At the BEEF-vdW on rev-vdW-DF2 geometries level, an ordered monolayer of the phosphonic acid C2H7O3P (R-PO(OH)2 → RPO3H* + ½ H2, R = ethyl) on Ta(110) (clean surface) (surface density 5.21 molecules per nm², 2 in each cell) (remark: this kind of calculation missed its lab check; such changes were mostly too negative) shows a work function difference (coated minus uncoated) of -2.75 eV.

According to optB88-vdW on rev-vdW-DF2 geometries, an ordered monolayer of the silanetriol C4H12O3Si (O-H* + R-Si(OH)3 → O-Si(OH)2R* + H2O, R = butyl) on hydroxylated wurtzite ZnO(0001), with 5.6 bridging OH per nm² (surface density 3.7 molecules per nm², 2 in each cell) (remark: this kind of calculation missed its lab check; the polar slab has an unscreened field; such changes were mostly too negative; the silanes aren't cross-linked; protons moved, so the layer isn't quite the equation's product; includes a rearrangement of the surface) has a vacuum level shift ΔE_vac on coating, excluding band bending of 2.07 eV.

At the rev-vdW-DF2 level, an ordered monolayer of the silanetriol C18H40O3Si (O-H* + R-Si(OH)3 → O-Si(OH)2R* + H2O, R = octadecyl) on hydroxylated rutile SnO2(110), with 4.7 terminal OH and 4.7 bridging OH per nm² (surface density 4.66 molecules per nm², 2 in each cell) (remark: this kind of calculation missed its lab check; sensitive to the slab's thickness; such changes were mostly too negative; the silanes aren't cross-linked) shows a vacuum level shift ΔE_vac on coating, excluding band bending of 0.06 eV.

According to optB88-vdW on rev-vdW-DF2 geometries, an ordered monolayer of the phosphonic acid C4H11O3P (R-PO(OH)2 → RPO3H* + H*, R = butyl, H* on a surface anion) on bare tetragonal SrTiO3(001), SrO-ended (surface density 3.3 molecules per nm², 1 in each cell) (remark: this kind of calculation missed its lab check; such changes were mostly too negative; protons moved, so the layer isn't quite the equation's product) has a vacuum level shift ΔE_vac on coating, excluding band bending of 2.74 eV.

According to rev-vdW-DF2, an ordered monolayer of the amine C6H7N (R-NH2 → RNH2*, R = phenyl) on Ru(10-10) (clean surface) (surface density 4.36 molecules per nm², 2 in each cell) (remark: this kind of calculation missed its lab check; such changes were mostly too negative) has a work function difference (coated minus uncoated) of -2.18 eV.

According to BEEF-vdW on rev-vdW-DF2 geometries, an ordered monolayer of the alcohol C4H10O (R-OH → RO* + H*, R = butyl, H* on a surface anion) on pristine (0001) surface of hexagonal La2O3 (surface density 3.74 molecules per nm², 2 in each cell) (remark: this kind of calculation missed its lab check; such changes were mostly too negative; includes a rearrangement of the surface) has a vacuum level shift ΔE_vac on coating, excluding band bending of -1.16 eV.

According to rev-vdW-DF2, an ordered monolayer of the thiol C6H6S (R-SH → RS* + ½ H2, R = phenyl) on Nb(110) (clean surface) (surface density 4.34 molecules per nm², 2 in each cell) (remark: this kind of calculation missed its lab check; such changes were mostly too negative) has a work function difference (coated minus uncoated) of -1.85 eV.

According to rev-vdW-DF2, an ordered monolayer of the amine C8H19N (R-NH2 → RNH2*, R = octyl) on bare ZrN(100) surface (surface density 3.18 molecules per nm², 1 in each cell) (remark: this kind of calculation missed its lab check; such changes were mostly too negative; its size may be too small, as electrons can leak through the layer) has a work function difference (coated minus uncoated) of -1.03 eV.

At the r2SCAN+rVV10 on rev-vdW-DF2 geometries level, an ordered monolayer of the alcohol C4H10O (R-OH → RO* + H*, R = butyl, H* on a surface anion) on bare monoclinic ZrO2(-111) (4.51 molecules per nm², 2 per cell) (remark: this kind of calculation missed its lab check; such changes were mostly too negative; protons moved, so the layer isn't quite the equation's product) shows a vacuum level shift ΔE_vac on coating, excluding band bending of -1.43 eV.

At the BEEF-vdW on rev-vdW-DF2 geometries level, an ordered monolayer of the carboxylic acid C5H10O2 (R-COOH → RCOO* + ½ H2, R = butyl) on bare TiC(100) (5.36 molecules per nm², 1 per cell) (remark: this kind of calculation missed its lab check; such changes were mostly too negative) shows a work function difference (coated minus uncoated) of -0.20 eV.

At the optB88-vdW on rev-vdW-DF2 geometries level, an ordered monolayer of the phosphonic acid C12H27O3P (R-PO(OH)2 → RPO3* + H2, R = dodecyl) on bare NiAl(110) surface (surface density 4.33 molecules per nm², 1 in each cell) (remark: this kind of calculation missed its lab check; such changes were mostly too negative; noisy by about 0.05 eV) shows a work function difference (coated minus uncoated) of -2.03 eV.

According to rev-vdW-DF2, an ordered monolayer of the amine C10H6F17N (R-NH2 → RNH2*, R = 1H,1H,2H,2H-perfluorodecyl) on Pt(111) (clean surface) (surface density 2.5 molecules per nm², 1 in each cell) (remark: this kind of calculation missed its lab check; such changes were mostly too negative) has a work function difference (coated minus uncoated) of -1.43 eV.

According to BEEF-vdW on rev-vdW-DF2 geometries, an ordered monolayer of the sulfonic acid C12H26O3S (R-SO3H → RSO3* + H*, R = dodecyl, H* on a surface anion) on bare MgO(100) (3.79 molecules per nm², 1 per cell) (remark: this kind of calculation missed its lab check; such changes were mostly too negative) has a vacuum level shift ΔE_vac on coating, excluding band bending of 0.92 eV.

At the BEEF-vdW on rev-vdW-DF2 geometries level, an ordered monolayer of the carboxylic acid C8H8O2 (R-COOH → RCOO* + ½ H2, R = benzyl) on W(110) (clean surface) (surface density 4.72 molecules per nm², 2 in each cell) (remark: this kind of calculation missed its lab check; such changes were mostly too negative; a carboxylate has bent over, and binds through its carbon too) shows a work function difference (coated minus uncoated) of -1.35 eV.

According to r2SCAN+rVV10 on rev-vdW-DF2 geometries, an ordered monolayer of the thiol C7H8S (R-SH → RS* + H*, R = benzyl, H* on a surface anion) on bare AlN(10-10) surface (surface density 2.59 molecules per nm², 2 in each cell) (remark: this kind of calculation missed its lab check; such changes were mostly too negative) has a vacuum level shift ΔE_vac on coating, excluding band bending of -0.89 eV.

According to BEEF-vdW on rev-vdW-DF2 geometries, an ordered monolayer of the alkyne C20H38 (R-C≡CH → RCC* + ½ H2, R = octadecyl) on bare Co(0001) (4.76 molecules per nm², 1 per cell) (remark: this kind of calculation missed its lab check; such changes were mostly too negative) has a work function difference (coated minus uncoated) of -1.16 eV.

According to BEEF-vdW on rev-vdW-DF2 geometries, an ordered monolayer of the phosphonic acid C6H7O3P (R-PO(OH)2 → RPO3* + H2, R = phenyl) on Au(111) (clean surface) (surface density 4.58 molecules per nm², 2 in each cell) (remark: this kind of calculation missed its lab check; such changes were mostly too negative; without the herringbone reconstruction) has a work function difference (coated minus uncoated) of 0.08 eV.

At the rev-vdW-DF2 level, an ordered monolayer of the aminosilane C11H19NSi (O-H* + R-SiMe2(NMe2) → O-SiMe2R* + HNMe2, R = benzyl) on 4H-SiC(0001) surface with 1 ML OH (one per outermost Si atom) (surface density 3.05 molecules per nm², 2 in each cell) (remark: this kind of calculation missed its lab check; on the hexagonally stacked one of this polytype's two terraces; such changes were mostly too negative; the uncoated slab has two close forms, which differ in work function) shows a vacuum level shift ΔE_vac on coating, excluding band bending of -0.18 eV.

According to rev-vdW-DF2, an ordered monolayer of the silanetriol C12H28O3Si (O-H* + R-Si(OH)3 → O-Si(OH)2R* + H2O, R = dodecyl) on hydroxylated α-Al2O3(1-102), with 4.1 terminal OH and 4.1 bridging OH per nm² (4.11 molecules per nm², 1 per cell) (remark: this kind of calculation missed its lab check; such changes were mostly too negative; the silanes aren't cross-linked; protons moved, so the layer isn't quite the equation's product) has a vacuum level shift ΔE_vac on coating, excluding band bending of 1.01 eV.

According to r2SCAN+rVV10 on rev-vdW-DF2 geometries, an ordered monolayer of the phosphonic acid C11H26NO3P (R-PO(OH)2 → RPO3H* + ½ H2, R = 11-aminoundecyl) on Rh(111) (clean surface) (surface density 3.22 molecules per nm², 1 in each cell) (remark: this kind of calculation missed its lab check; such changes were mostly too negative) has a work function difference (coated minus uncoated) of -1.92 eV.

According to BEEF-vdW on rev-vdW-DF2 geometries, an ordered monolayer of the phosphonic acid C7H9O3P (R-PO(OH)2 → RPO3H* + H*, R = benzyl, H* on a surface anion) on rutile TiO2, clean (110) surface (surface density 5.23 molecules per nm², 2 in each cell) (remark: this kind of calculation missed its lab check; sensitive to the slab's thickness; such changes were mostly too negative; not every molecule is bonded to the surface; protons moved, so the layer isn't quite the equation's product) has a vacuum level shift ΔE_vac on coating, excluding band bending of -1.46 eV.

At the optB88-vdW on rev-vdW-DF2 geometries level, an ordered monolayer of the phosphonic acid C11H26NO3P (R-PO(OH)2 → RPO3H* + ½ H2, R = 11-aminoundecyl) on Ir(111) (clean surface) (surface density 3.93 molecules per nm², 1 in each cell) (remark: this kind of calculation missed its lab check; such changes were mostly too negative; noisy by about 0.05 eV) shows a work function difference (coated minus uncoated) of -3.01 eV.

According to optB88-vdW on rev-vdW-DF2 geometries, an ordered monolayer of the alcohol C10H5F17O (R-OH → RO* + H*, R = 1H,1H,2H,2H-perfluorodecyl, H* on a surface anion) on bare GaN(10-10) surface (surface density 2.03 molecules per nm², 1 in each cell) (remark: this kind of calculation missed its lab check; such changes were mostly too negative) has a vacuum level shift ΔE_vac on coating, excluding band bending of 0.03 eV.

At the BEEF-vdW on rev-vdW-DF2 geometries level, an ordered monolayer of the alkyne C10H18 (C-H* + R-C≡CH → C-CH=CHR*, R = octyl) on diamond(111) with each outermost C atom bearing one H (surface density 3.65 molecules per nm², 1 in each cell) (remark: this kind of calculation missed its lab check; such changes were mostly too negative) shows a vacuum level shift ΔE_vac on coating, excluding band bending of -0.42 eV.